Within harmonic transition-state theory on optB88-vdW//rev-vdW-DF2, the reaction RuCp(CO)2* → RuCp(CO)* + CO* on Ru(10-15) (remark: the same calculation in rev-vdW-DF2 missed its lab check on barriers) is found to have a log10(kf/s⁻¹) at 200 °C of 12.0, a log10(kf/s⁻¹) at 300 °C of 12.1, a log10(kf/s⁻¹) at 400 °C of 12.2 and a log10 of the reverse rate constant in s⁻¹ at 300 °C, per site at unit coverages of 8.3.
the loss of one N atom from adsorbed NH2N to the Mo(110) surface, leaving NH2* and N* was studied in harmonic transition-state theory on r²SCAN+rVV10//rev-vdW-DF2 (remark: the same calculation in rev-vdW-DF2 missed its lab check on barriers), where its log10(kf/s⁻¹) at 200 °C equals 7.6, its log10(kf/s⁻¹) at 300 °C equals 8.6, its log10(kf/s⁻¹) at 400 °C equals 9.4 and its log10 of the reverse rate constant in s⁻¹ at 300 °C, per site at unit coverages equals -9.8.